Simulation summary

SOGGA11-X gives Na4SeS3 in P3m1 a NaSe–NaS mixing energy (P63/mmc endmembers as reference) of 7.768 meV atom⁻¹.